{"compound": "Tl2HgSiSe4", "space_group": "I-42m, No. 121", "system": "+3% biaxial strain in the (100) plane", "method": "MN12-SX", "theoretical band gap [eV]": 1.94}
{"compound": "Ti6AlSn", "space_group": "P4/mmm, No. 123", "method": "PET-OMAD-S (machine-learned potential)", "heat of formation [eV/atom]": -0.29}
{"compound": "NbAs2", "space_group": "C2/m", "system": "+0.5% biaxial strain in the (001) plane", "method": "r²SCAN", "longest As–neighbour distance in the first coordination sphere [angstrom]": 3.078, "out-of-plane strain normal to (001) [%]": -0.277}
{"compound": "Ti6Al2As", "space_group": "P-62m, No. 189", "method": "OFR2", "volume [Å³ per atom]": 16.4}
{"compound": "chalcostibite CuSbS2", "method": "r²SCAN", "minimum optical phonon frequency ω_min at the Γ point (imaginary modes negative) [cm⁻¹]": 35.16}
{"compound": "Ge2Si", "space_group": "Imm2", "method": "TM", "volume [Å³ per atom]": 21.5}
{"compound": "Ta2Pd", "space_group": "P4/nmm, No. 129", "system": "+1.5% shear strain between [001] and [100]", "method": "r²SCAN", "average nearest-neighbor distance [angstrom]": 2.738, "shortest center-to-vertex distance in the Ta coordination polyhedron [angstrom]": 2.703, "longest Ta–neighbour distance in the first coordination sphere [angstrom]": 3.296}
{"compound": "Lu2PtAl", "space_group": "Amm2, No. 38", "method": "AM05", "theoretical band gap [eV]": 0.00}
{"compound": "Zn2ZrTi", "space_group": "P4mm", "method": "rev-vdW-DF2", "volume [Å³ per atom]": 17.0}
{"compound": "Ge3Si7", "space_group": "R3m, No. 160", "system": "+1.5% biaxial strain in the (0001) plane", "method": "Tersoff (force field)", "minimum optical phonon frequency ω_min at the Γ point (imaginary modes negative) [cm⁻¹]": 69.03}
{"compound": "CuSbS", "space_group": "Pnma, No. 62", "method": "GGA-PBEsol", "bulk modulus B0 [GPa]": 66}
{"compound": "ZnMoF6", "space_group": "R-3, No. 148", "method": "r²SCAN", "unit-cell parameter c [angstrom]": 14.08, "mass per unit volume [g/cm³]": 4.352, "average nearest-neighbor distance [angstrom]": 1.969}